Simulation summary

## NiPS [P2₁/c]
r²SCAN results
heat of formation: -0.4 eV atom⁻¹

## Mg₃Ga₆Al [Immm]
r²SCAN results
heat of formation: 0.0 eV atom⁻¹

## NbV₂Mo [P4/mmm]
r²SCAN results
heat of formation: 0.0 eV atom⁻¹

## potassium tetrafluorocuprate(II) [Cmce]
r2SCAN+U results
heat of formation: -2.6 eV atom⁻¹

## Rb₃LiCo₂F₉ [P-1]
r2SCAN+U results
heat of formation: -2.7 eV atom⁻¹

## Ag₂Au₉Sn [P4/mmm]
r²SCAN results
heat of formation: 0.0 eV atom⁻¹

## PtCu₅Al₂ [Pbam]
r²SCAN results
heat of formation: -0.3 eV atom⁻¹

## NbSbO₅ [C2/c]
r²SCAN results
heat of formation: -2.2 eV atom⁻¹

## Ca₂Rh₃P₃ [Pmmn]
r²SCAN results
heat of formation: -1.1 eV atom⁻¹

## K2RuBr2F4 [C2/m]
r²SCAN results
heat of formation: -2.1 eV atom⁻¹

## NbMo3Ga2C2 [P3m1]
r²SCAN results
heat of formation: -0.2 eV atom⁻¹

## MgAu₅Al [P4/mmm]
r²SCAN results
heat of formation: -0.3 eV atom⁻¹

## Sr3OS2 [P-3m1]
r²SCAN results
heat of formation: -2.5 eV atom⁻¹

## TaAl [P21/m]
r²SCAN results
heat of formation: -0.3 eV atom⁻¹
expt.: TaAl (phase not stated): formation enthalpy -0.416 eV/atom (298 K)

## InGaAl2Br8 [P-3m1]
r2SCAN+rVV10 results
heat of formation: -1.0 eV atom⁻¹

## Mo₂CrMn₅B₂ [P4/mbm]
r²SCAN results
heat of formation: -0.1 eV atom⁻¹